DFT results

With r2SCAN, we obtain for an orthorhombic AgBa₄Zn₃(001) slab in Pmm2, no. 25 (terminated by Ba over Zn and Ag) an electron work function of 2.1 eV.